DFT results

formula  space group  theory  result  expt.
CsCuGd₂S₄  Cmcm  r2SCAN+rVV10  calculated density 5.43 g/cm³; formation energy with respect to competing phases -23 meV/atom; atomisation energy per atom 5.13 eV per atom  -
V4PtB4  Immm  r2SCAN meta-GGA  calculated density 8.37 g/cm³; atomisation energy per atom 6.25 eV per atom; DOS at E_F 0.604 per eV per atom  -
SrTe  P6₃/mmc  r2SCAN meta-GGA  calculated density 4.68 g/cm³; formation energy with respect to competing phases 63 meV/atom; atomisation energy per atom 4.01 eV per atom  SrTe (Fm-3m): cohesive energy 660 kJ/mol (heats of formation); SrTe (rock-salt, Fm-3m): density 4.83 g/cm³
Ge₄SeTe₃  P6₃mc  r2SCAN+rVV10  calculated density 5.72 g/cm³; formation energy with respect to competing phases 7 meV/atom; atomisation energy per atom 3.41 eV per atom  -
LiCaGa2  Cmcm  r2SCAN+rVV10  calculated density 3.88 g/cm³; formation energy with respect to competing phases 53 meV/atom; atomisation energy per atom 2.90 eV per atom; DOS at E_F 0.27 per eV per atom  -
4H-InSb  P63mc  r2SCAN+rVV10  calculated density 5.67 g/cm³; formation energy with respect to competing phases -180 meV/atom; atomisation energy per atom 2.92 eV per atom  InSb (cubic -43m, F-43m): density 5770 kg/m³; InSb (zincblende, F-43m): cohesive energy 2.8 eV per atom
C54 TiSi2  Fddd  r2SCAN meta-GGA  calculated density 4.12 g/cm³; formation energy with respect to competing phases 24 meV/atom; atomisation energy per atom 5.19 eV per atom; DOS at E_F 0.35 per eV per atom  density 4.126 g/cm³ (C54, X-ray)
BeS2  Pa-3  r2SCAN meta-GGA  calculated density 2.85 g/cm³; formation energy with respect to competing phases 307 meV/atom; atomisation energy per atom 3.74 eV per atom  -
BV₂  P4₂/mnm  r2SCAN meta-GGA  calculated density 5.22 g/cm³; formation energy with respect to competing phases 487 meV/atom; atomisation energy per atom 5.35 eV per atom; DOS at E_F 0.61 per eV per atom  -
Cu₆Mn₂S₅  Cc  r2SCAN meta-GGA  calculated density 5.02 g/cm³; formation energy with respect to competing phases 28 meV/atom; atomisation energy per atom 3.90 eV per atom  -
Ba₂Pd  P6₃/mmc  r2SCAN meta-GGA  calculated density 4.64 g/cm³; atomisation energy per atom 3.05 eV per atom; DOS at E_F 0.598 per eV per atom  -
Ni3GaGe2  P6/mmm  r2SCAN meta-GGA  calculated density 7.82 g/cm³; atomisation energy per atom 4.40 eV per atom; DOS at E_F 0.34 per eV per atom  -